Calculated properties

According to RPBE ΔSCF on r2SCAN+rVV10 geometries, a surface Ir atom (bonded to 9 Ir, and to N of the adsorbate; 0.1 Å above the adsorbate-free surface's top heavy atom) beside intact adsorbed N2O on uncovered (111) face of iridium (coverage 0.98 per nm²) (remark: at best metastable, as a reacted form is lower) has a core-level Ir 4f7/2 binding energy (from the Fermi level, calibrated to one measured line) of 60.76 eV and a core-level Ir 4f7/2 binding-energy shift (relative to the substrate's own line) of -0.04 eV.